Computed values

With MACE-MPA-0 (machine-learned potential), we obtain for AgAuO2 in P-3m1 a cell volume per atom of 13.8 Å3/atom.

Calculations on PdNiGeSi in Pmc21 (uniaxially strained by -1.2% along [100]) with PET-OMat-S (machine-learned potential) yield a cell volume per atom of 14.3 Å3/atom.